At the LDA level, the (110) surface of ordered FeGe₀.₅Si₀.₅ in P4/mmm (film thickness 9.9 Å) shows a density of states within about 0.2 eV of the Fermi level of 0.766 states/eV per atom. At the HSE06 level, the (001) surface of CuPt in I4₁/amd (film thickness 9.5 Å) shows a density of states within about 0.2 eV of the Fermi level of 0.824 states/eV per atom. At the PBEsol level, the (101̄0) surface of Ag₆Sr₂Ba in P6/mmm (film thickness 7.1 Å) shows a density of states within about 0.2 eV of the Fermi level of 0.360 states/eV per atom. At the WC level, a thin film exposing the (001) face of manganese disilicide (≈15 Å thick, Si → Au substitution at the outermost Si sites) shows a density of states within about 0.2 eV of the Fermi level of 0.475 states/eV per atom, a spin polarisation near the Fermi level of 6.60 % and a largest spin moment on one atom of 2.208 μB. At the BEEF-vdW level, GaAuZr₄N₂ in P6̄m2 shows a density of states within about 0.2 eV of the Fermi level of 0.513 states/eV per atom. According to r2SCAN, TaYN₂ in R3̄m has a density of states within about 0.2 eV of the Fermi level of 0.327 states/eV per atom and a mean Fermi velocity of 6.312 10⁵ m/s. At the HSE12s level, the (100) surface of ditantalum silicide in Pnma (film thickness 10.1 Å) shows a density of states within about 0.2 eV of the Fermi level of 0.444 states/eV per atom. According to r2SCAN+SOC, Ga₅YLa₄ in P4/mmm has a density of states within about 0.2 eV of the Fermi level of 0.502 states/eV per atom. At the HISS level, the (11-20) surface of TaNbInC in P-6m2 (4.7 Å film) shows a density of states within about 0.2 eV of the Fermi level of 0.373 states/eV per atom. At the mTASK level, ScY₂Mg₃ in P4/mmm shows a density of states within about 0.2 eV of the Fermi level of 0.849 states/eV per atom. At the r2SCAN+D3(BJ) level, the (100) surface of IrAl3 in P42/mnm (16.3 Å film) shows a density of states within about 0.2 eV of the Fermi level of 0.335 states/eV per atom. According to r2SCAN, the (110) surface of Fe₄RuTi₅ in P4/mmm (film thickness 4.2 Å) has a density of states within about 0.2 eV of the Fermi level of 1.157 states/eV per atom.